Calculated properties

[DFT-r2SCAN] Sn4InAu3Ba2 [P-4m2, no. 115]: Im ε_inter at ħω = 0.5 eV = 63, Im ε_inter at ħω = 0.75 eV = 27, Im ε_inter at ħω = 1 eV = 20, Im ε_inter at ħω = 1.25 eV = 13, Im ε_inter at ħω = 1.5 eV = 16, Im ε_inter at ħω = 2 eV = 20
[DFT-r2SCAN] La8PdIn2 [Immm]: Im ε_inter at ħω = 0.5 eV = 90, Im ε_inter at ħω = 0.75 eV = 53, Im ε_inter at ħω = 1 eV = 44, Im ε_inter at ħω = 1.25 eV = 39, Im ε_inter at ħω = 1.5 eV = 31, Im ε_inter at ħω = 2 eV = 21
[r2SCAN+rVV10] Tl4TeSe4 [C2/m, no. 12]: Im ε_inter at ħω = 3 eV = 21, Im ε_inter at ħω = 5 eV = 5.6
[DFT-r2SCAN] Mg [P63/mmc]: Im ε_inter at ħω = 0.5 eV = 112, Im ε_inter at ħω = 0.75 eV = 168, Im ε_inter at ħω = 1 eV = 50, Im ε_inter at ħω = 1.25 eV = 22, Im ε_inter at ħω = 1.5 eV = 13, Im ε_inter at ħω = 2 eV = 7.0
[DFT-r2SCAN] La6C2NF3 [C2/m]: Im ε_inter at ħω = 0.5 eV = 29, Im ε_inter at ħω = 0.75 eV = 12, Im ε_inter at ħω = 1 eV = 17, Im ε_inter at ħω = 1.25 eV = 7.7, Im ε_inter at ħω = 1.5 eV = 3.4, Im ε_inter at ħω = 2 eV = 3.1
[r2SCAN+rVV10] VNbCSe2 [P3m1, no. 156]: Im ε_inter at ħω = 3 eV = 14, Im ε_inter at ħω = 5 eV = 9.4
[DFT-r2SCAN] InPdBa [Pbcm, no. 57]: Im ε_inter at ħω = 0.5 eV = 44, Im ε_inter at ħω = 0.75 eV = 35, Im ε_inter at ħω = 1 eV = 31, Im ε_inter at ħω = 1.25 eV = 28, Im ε_inter at ħω = 1.5 eV = 25, Im ε_inter at ħω = 2 eV = 15
[DFT-r2SCAN] Ag8Al2Sn [C2/m]: Im ε_inter at ħω = 0.5 eV = 70, Im ε_inter at ħω = 0.75 eV = 42, Im ε_inter at ħω = 1 eV = 26, Im ε_inter at ħω = 1.25 eV = 21, Im ε_inter at ħω = 1.5 eV = 15, Im ε_inter at ħω = 2 eV = 13
[DFT-r2SCAN] Ru2DyGe2 [I4/mmm, no. 139]: Im ε_inter at ħω = 0.5 eV = 30, Im ε_inter at ħω = 0.75 eV = 35, Im ε_inter at ħω = 1 eV = 18, Im ε_inter at ħω = 1.25 eV = 13, Im ε_inter at ħω = 1.5 eV = 10, Im ε_inter at ħω = 2 eV = 16
[DFT-r2SCAN] AlGa3Cu4Sc2 [P-4m2, no. 115]: Im ε_inter at ħω = 0.5 eV = 45, Im ε_inter at ħω = 0.75 eV = 43, Im ε_inter at ħω = 1 eV = 29, Im ε_inter at ħω = 1.25 eV = 20, Im ε_inter at ħω = 1.5 eV = 13, Im ε_inter at ħω = 2 eV = 11
[DFT-r2SCAN] Ga2AgLa8 [C2/m, no. 12]: Im ε_inter at ħω = 0.5 eV = 99, Im ε_inter at ħω = 0.75 eV = 64, Im ε_inter at ħω = 1 eV = 46, Im ε_inter at ħω = 1.25 eV = 39, Im ε_inter at ħω = 1.5 eV = 34, Im ε_inter at ħω = 2 eV = 23
[DFT-r2SCAN] SmLi3Sb2 [P-3m1, no. 164]: Im ε_inter at ħω = 0.5 eV = 0.11, Im ε_inter at ħω = 0.75 eV = 0.02, Im ε_inter at ħω = 1 eV = 0.82, Im ε_inter at ħω = 1.25 eV = 8.1, Im ε_inter at ħω = 1.5 eV = 10, Im ε_inter at ħω = 2 eV = 14